First-principles data

crystal & system & method & remark & IR band intensity per simulation cell (electric field along the surface normal) [km/mol] \\
\hline
Si(100)-(2×1), with one H on each dimer atom & band of the umbrella of CH3 bonded to Al (2 modes per cell) at the reacting site after the step Si-H* + AlMe3 → Si-AlMe2* + CH4, 1.2 nm² cell & r2SCAN+rVV10 & not checked against measurements; this method's intensities are noisy on Si and Ge, and weak ones by twofold or more; the product may have lower forms & 12 \\